{"compound": "clean Mo(110) surface versus an a-HfO2 surface with 6.7 OH groups per nm²", "system": "initial uptake of tricarbonyl(cycloheptatriene)molybdenum with no inhibitor, precursor partial pressure 10 Pa", "method": "transition-state theory on rev-vdW-DF2//r2SCAN+rVV10 (no better than guessing on published processes)", "remark": "this method missed its lab check on sticking probabilities; first steps on ideal surfaces, not a film's selectivity; one patch of a glass that a learned potential made; this approach missed its lab check on selectivity; uptake on HfO2 may be too low; uptake on Mo(110) may be too high", "log10 of the uptake selectivity for Mo(110) over HfO2 (ratio of rates) at 150 °C": 15.7}